DFT results

Formula; Case; Functional; Remark; C_Q (e²qQ/h) of ⁶⁷Zn [MHz]
amorphous Ga-Zn-O with Ga:Zn = 1:5; "Zn atom (bonded to 4 O; 3.32 Å from the defect) at an O vacancy holding one H (charge +1; as H on metal; the missing O was bonded to 2 Ga and 1 Zn; nearest metals Ga at 1.9 Å, Ga at 2.0 Å, Zn at 2.6 Å, Zn at 3.0 Å and Zn at 3.4 Å)"; LAK on r2SCAN geometries; "such values missed their lab check; a learned potential made the glass"; 25.9